DFT results

r²SCAN predicts that TiMoCu<sub>4</sub>Ag<sub>2</sub> in #115 has an atomic volume of 14.7 Å³ per atom.